Computed values

At the LDA level, Pt₄S₂Se₃Te₃ in P3m1, #156 shows an electronic density of states near the Fermi level (within about 0.4 eV) of 0.335 states/eV per atom. According to PBEsol, GaAlN₂ in R-3m, #166 (3 GPa) has a static dielectric constant κ of 28.1.